DFT results

r2SCAN+D3(BJ)-ATM gives a neutral Li interstitial in MgLu2TiO6 [P21/c] (40-atom cell, from the pure elements) an energy of formation of 1.20 eV.
HISS gives a (101)-oriented surface of ScTi$_2$Ga$_4$ intermetallic [I4/mmm] (thickness t = 16.6 Å) a work function φ of 4.64 eV.
PBEsol predicts that platinum replacing gold (Pt$_{\mathrm{Au}}$) (site 1 of 2) in Pd$_{12}$Au$_3$Sb (palladium gold antimonide) [P4/mmm] (1 out of 6) has a substitution energy of 0.21 eV.
HSE06 predicts that phosphorus replacing oxygen (P$_{\mathrm{O}}$) (next to 1 Cu) in Ba$_2$CuO$_3$ (barium copper oxide) [Immm] (1 out of 15) has an electronic DOS in a window of about ±0.4 eV centered on the Fermi energy of 0.104 states/eV per atom.